Simulation summary

Compound	Symmetry	Theory	Result
double perovskite WMgLaNaO6	No. 12	HSE06 hybrid DFT	calculated Eg (direct) 4.70 eV
Co2KSi2	No. 139	r2SCAN meta-GGA	incompressibility 42 GPa
Ti2ZrGe	No. 86	r2SCAN meta-GGA	shear modulus G 62 GPa; tensile modulus 158 GPa
Sn2Mn2Ba	No. 139	r2SCAN meta-GGA	formation enthalpy -0.44 eV atom⁻¹
Ta2Nd5O12 (001)	No. 12	r2SCAN meta-GGA	E_surf 1.11 J/m2
MoY2O5	No. 62	r2SCAN+U	surface oxygen vacancy formation energy 4.38 eV
Ti9O2N4 (11-23)	No. 165	r2SCAN meta-GGA	workfunction 3.95 eV
Sn2Co2Th	No. 129	r2SCAN meta-GGA	ρ 9.79 g/cm3; energy relative to competing phases 89 meV per atom; cohesive energy per atom 4.64 eV atom⁻¹; D(EF) 0.57 per eV per atom